Calculated properties

Within optB88-vdW//rev-vdW-DF2, CH<sub>2</sub>CHNH<sub>2</sub> adsorbed on CoSi<sub>2</sub>(110) exposing both Co and Si atoms (remark: the same calculation in rev-vdW-DF2 missed its lab check) is found to have an adsorbate binding energy (negative = attractive) of -1.55 eV and an energy of formation from CH<sub>4</sub>(g), NH<sub>3</sub>(g) and H<sub>2</sub>(g) of 1.21 eV. A Ga-for-Hf substitution complexed with a vacant O site in HZO (HfZrO<sub>4</sub>) [Pc] (O position, neighbour shell 2 Hf + 1 Zr averaging 2.11 Å, spin moment 1 μB at q = 0, 0 μB at q = -1) was studied in r²SCAN + one-dimensional multiphonon theory with HSE06 coupling (remark: one charge is never the lowest (negative U); one vibration describes it poorly; the host also self-traps holes; other routes probably dominate; such values missed their lab check badly, and real capture can be far faster), where its direct NMP hole capture cross section, 300 K, charge state -1 equals 4.8e-18 cm². An O atom (in C5O5W; bonded to C; O-C 1.16 Å; one of 4 alike) of the adsorbed product of the step W(CO)6 → W(CO)5* + CO* on uncovered (111) face of platinum (coverage 0.94 × 10¹⁴ cm⁻²) was studied in RPBE ΔSCF on r²SCAN+rVV10 geometries (remark: its lab check passed, but had no case like this; the program warned about the relaxation's electronic state; the product may have lower forms), where its BE(O 1s) relative to the Fermi edge with single-line experimental calibration equals 530.95 eV. Within r²SCAN, an O atom (bonded to 2 Ga and 2 Zn; 2.59 Å from the defect) at an O vacancy holding two H (charge +2; as one H on metal and a hydroxyl; the missing O was bonded to 2 Ga and 1 Zn; nearest metals Ga at 1.8 Å, Ga at 2.1 Å, Zn at 2.5 Å, Ga at 2.9 Å and Ga at 3.1 Å) in amorphous Ga-Zn oxide (Ga:Zn = 5:1) (remark: not checked against measurements; a learned potential made the glass; without the cell's charged background, about 0.2 eV higher per unit of positive charge; with the core hole its sign may differ) is found to have an initial-state contribution to the O 1s binding energy shift from the average over O atoms in the defect-free film of -0.17 eV and an O 1s binding energy shift in the initial-state approximation, relative to the same atom without the defect of 0.43 eV. Within LAK on r²SCAN geometries, an In atom (bonded to 6 O; 3.83 Å from the defect) at an O vacancy (charge +2; the missing O was bonded to 1 In and 3 Zn; nearest metals Zn at 1.9 Å, Zn at 2.3 Å, Zn at 2.4 Å, In at 2.5 Å and In at 3.3 Å) in In-Zn-O in the amorphous phase (In:Zn at. ratio 2:1) (remark: such values missed their lab check, which had only other elements; a learned potential made the glass; the sign means little, as η is near 1) is found to have a C_Q(¹¹⁵In) of -290 MHz. Within LAK on r²SCAN geometries, an O atom (bonded to 1 In and 2 Ga; 3.43 Å from the defect) at an O vacancy holding two H (charge +2; as one H on metal and a hydroxyl; the missing O was bonded to 2 In and 2 Ga; nearest metals Ga at 2.0 Å, In at 2.3 Å, Ga at 2.3 Å, In at 3.0 Å and In at 3.3 Å) in In-Ga-O in the amorphous phase (In:Ga at. ratio 1:1) (remark: such values missed their lab check; a learned potential made the glass) is found to have an electric quadrupole coupling constant C_Q of the O-17 nucleus of 5.43 MHz. An O atom (bonded to 3 In; 2.44 Å from the defect) at interstitial H (charge -1; as a hydroxyl; nearest metals Zn at 2.3 Å, Zn at 2.4 Å, In at 2.8 Å, Zn at 3.0 Å and In at 3.0 Å) in amorphous In-Zn oxide (In:Zn = 1:2) was studied in r²SCAN (remark: not checked against measurements; a learned potential made the glass; it may ionize in a larger cell; metals trap two of the electrons, and in HSE06 such forms are almost never as stable as charge +1; without the cell's charged background, about 0.2 eV higher per unit of positive charge; with the core hole its sign may differ), where its initial-state contribution to the O 1s binding energy shift from the average over O atoms in the defect-free film equals -0.18 eV and its O 1s binding energy shift in the initial-state approximation, relative to the same atom without the defect equals 0.30 eV. Within DLPNO-CCSD(T)/CBS//B3LYP-D4 plus ωB97M-V/SMD solvation, the wet-etch step in which aqueous OH⁻ breaks the Si-O bond of the SiO<sub>2</sub> cluster model SiF<sub>3</sub>-OSi(OH)<sub>3</sub> (microsolvated with 1 extra H2O, 1 mol·L⁻¹ etchant, associative (via adduct)) (remark: this method missed its lab check; with so few waters the separated reactants lie too high, so the etchant seems too reactive) is found to have a G<sub>rel</sub> of the reactant complex (RC) at 25 °C, with the infinitely separated reactants set to zero of -40.9 kJ/mol, a free energy of TS1 (Si–O formation with H transfer) relative to the isolated reactants at 25 °C of -34.1 kJ/mol, a Gibbs free energy of the first intermediate (adduct) relative to the separated reactants at 25 °C of -108.7 kJ/mol, a ΔG(separated reactants → transition state 2) for forming the Si–O bond at 25 °C of -76.4 kJ/mol, a Gibbs energy ΔG of the 2nd intermediate (addition complex) relative to the infinitely separated reactants at 25 °C of -73.1 kJ/mol and a ΔG(TS3, Si–O cleavage + H transfer) vs. separated reactants at 25 °C of -11.0 kJ/mol. Within HSE06 ΔSCF on r²SCAN+rVV10 geometries, a surface Ga atom (bonded to 3 As, and to O of the adsorbate; 0.4 Å below the adsorbate-free surface's top heavy atom) beside intact adsorbed hexafluoroacetylacetone (enol) on bare GaAs(110) (coverage 0.74 per nm²) (remark: its lab check passed, but had no case like this) is found to have a gallium 2p3/2 core-electron binding energy shift (ΔCEBE) from the same level in the substrate of 0.02 eV. Within r²SCAN on r²SCAN+rVV10 geometries, a C atom (bonded to 3 H and N; one of 3 alike) of intact adsorbed AlH3(NMe3) on uncovered (111) face of copper (coverage 1.14 × 10¹⁴ cm⁻²) (remark: at best metastable, as a reacted form is lower) is found to have a ground-state partial charge on C from Bader analysis of 0.29 e and a range (max − min) of C 1s shifts over like atoms in the initial-state approximation of 0.24 eV. Sn on Ga's site next to a vacancy of Ga in InGaZnO4 [P2/m] (with its cations ordered, net spin 1 μB at charge -1 and 0 μB at charge -2) was studied in r²SCAN (remark: one charge is never the lowest (negative U); from an extrapolated curve; such barriers missed their lab check, and real ones can be far lower), where its classical hole trapping barrier from configuration-coordinate potential energy curves, defect charge -2 before capture equals 0.07 eV. Within PBE0-D3(BJ)//ωB97X-D3(BJ), an intermediate in the gas-phase exchange of ligands between TiHF<sub>3</sub> and AlH<sub>3</sub> to give TiH<sub>2</sub>F<sub>2</sub> and AlH<sub>2</sub>F (singlet state, old and new bonds both present) (remark: not checked against measurements) is found to have a H − H(separated reactants) at 298 K of -111.7 kJ/mol. Within PW6B95-D3(BJ)//ωB97X-D3(BJ), the vapor-phase conversion of SiHCl(CH<sub>3</sub>)<sub>2</sub> and BH<sub>3</sub> into SiH<sub>2</sub>ClCH<sub>3</sub> and BH<sub>2</sub>CH<sub>3</sub> by exchange of ligands (remark: not checked against measurements) is found to have an enthalpy change from reactants to products at 298 K of -6.2 kJ/mol. Within RPBE, the Σ11 (332)[1-10] symmetric tilt grain boundary in bcc Mo (elongated normal to the grain boundary at 0 K with transverse dimensions constrained, 38-site bicrystal of least width 4.5 Å, boundaries separated by 13 Å, 450 eV plane-wave cutoff, strain based on the clean bicrystal's length, positive values tensile) is found to have a normal stress under 14.25% tensile strain of 24.8 GPa. Within PBEsol, a free-standing (111) slab, 3 nm thick, of nickel (Ni) [Fm-3m] (15-layer slab at 300 K, current in the [1-21] direction) (remark: not checked against measurements) is found to have a Sharvin conductance per width G<sub>Sh</sub>/W at a Fermi-level offset of -0.2 eV of 59.1 G₀/nm, a Sharvin conductance per width G<sub>Sh</sub>/W at a Fermi-level offset of -0.1 eV of 58.9 G₀/nm, a Sharvin conductance per width G<sub>Sh</sub>/W at a Fermi-level offset of +0.1 eV of 62.1 G₀/nm and a Sharvin conductance per width G<sub>Sh</sub>/W at a Fermi-level offset of +0.2 eV of 55.0 G₀/nm. Within optB88-vdW//rev-vdW-DF2, CH<sub>3</sub>C* decomposition to CH<sub>3</sub>* + C* on Ni/Si-terminated NiSi (010) (axes ordered b < a < c) (remark: not checked against measurements) is found to have a ΔE<sub>rxn</sub> (species adsorbed separately) of 0.12 eV. An O atom (bonded to 3 In at 2.11 to 2.19 Å) (the higher in coupling of 2 such) in a-In<sub>2</sub>O<sub>3</sub> (non-defective cell, melt-quench realization 7) was studied in LAK on r²SCAN geometries (remark: such values missed their lab check; a learned potential made the glass), where its electric quadrupole coupling constant C_Q of the O-17 nucleus equals 4.30 MHz. the gas-phase dissociation YCl2(NHtBu) → YCl2 + NHtBu was studied in CCSD(T)//ωB97X-D3(BJ) (remark: not checked against measurements), where its bond dissociation energy (BDE) at 0 K equals 4.19 eV. B on Si's site next to Hf on Si's site in alpha-quartz SiO2 [P3221] (charge 0, spin 1/2, about C1 symmetry, nucleus: B with 4 O at 1.40 to 1.49 Å, part of the defect, 1.48 Å from the atom with the most spin) was studied in HSE06, where its C<sub>Q</sub>(¹¹B) equals 1.10 MHz, its asymmetry parameter η equals 0.56, its Voronoi spin population of the atom equals -0.015 electrons, its site-projected net spin of s character (PAW sphere) equals -0.005 electrons and its l = 1 component of the spin population in the atom's PAW sphere equals -0.011 electrons. A C atom (in C5HF6O2; bonded to O and 2 C; one of 2 alike) of reacted hexafluoroacetylacetone (enol) (split into C5HF6O2 (on Hf) and H (on O)) on hydroxylated m-HfO<sub>2</sub>(-111) surface with terminal OH, bridging OH and H<sub>2</sub>O coverages of 2.3, 2.3 and 2.3 nm⁻² (coverage 0.76 × 10¹⁴ cm⁻²) was studied in r²SCAN on r²SCAN+rVV10 geometries (remark: other products may be lower; less sure, as electrons probably drifted into a level that the hole pulls down), where its Bader charge on C in the core-hole state, including the charge of the hole equals -0.21 e and its increase in the adsorbate's Bader electron population with the core hole (an overestimate of the charge transfer) equals 0.21. Within harmonic transition-state theory on r²SCAN+rVV10//rev-vdW-DF2, the reaction CH* → C* + H* on Al-terminated D023-ZrAl3(110) (remark: the same calculation in rev-vdW-DF2 missed its lab check on barriers; the surface itself rearranges) is found to have a decadic logarithm of the forward rate coefficient in s⁻¹ at 200 °C of -5.8, a decadic logarithm of the forward rate coefficient in s⁻¹ at 300 °C of -2.5, a decadic logarithm of the forward rate coefficient in s⁻¹ at 400 °C of -0.2 and a log10 k<sub>b</sub> (s⁻¹ per site, unit coverages) at 300 °C of 3.8. Within B3LYP-D4/C-PCM, the second intermediate in the aqueous oxidation of the Ge-Si bond of Ge(OH)2F-SiH3 (a cluster model of SiGe) by peracetic acid (3 further explicit waters, etchant at 1 mol/L, multistep oxidation; at this point: with the bond whole) is found to have a Ge–Si_LG distance (LG: leaving group) of 2.492 Å. decomposition of adsorbed CCH<sub>2</sub>CH<sub>2</sub>CCCHCHC to adsorbed CCH<sub>2</sub>CH<sub>2</sub>C and adsorbed CCHCHC on Ir(111) with 3.9 preadsorbed N atoms per nm² (in-plane cell area 1.03 nm²) was studied in harmonic transition-state theory on rev-vdW-DF2 (remark: this method missed its lab check on clean surfaces' barriers), where its decadic logarithm of the forward rate coefficient in s⁻¹ at 200 °C equals -3.6, its decadic logarithm of the forward rate coefficient in s⁻¹ at 300 °C equals -0.7, its decadic logarithm of the forward rate coefficient in s⁻¹ at 400 °C equals 1.4 and its log10 k<sub>b</sub> (s⁻¹ per site, unit coverages) at 300 °C equals -0.3. gaseous Mo(SiH2Br)Br3 was studied in r²SCAN-D4//ωB97X-D3(BJ) (remark: the singlet is spin-contaminated, so the true gap may be twice this), where its E<sub>S</sub> − E<sub>T</sub> equals 37.2 kJ/mol.